Formula, Space group, Functional, Remark, "E_mix (ref. AlBN2 and InBN2, both P3m1) [meV/atom]"
AlIn2B3N6, P31m, PBEsol, doubtful: the cell and its end members may not have kept one structure, 13.95